C13H21NO2 (space group P-1) by r2SCAN + SOC -> spin-splitting energy ΔE (VB) 0.00 meV, spin-splitting coefficient α_VB 0.00 eV Å, magnitude of the conduction-band spin splitting 0.00 meV, linear spin-splitting coefficient of the conduction band 0.00 eV Å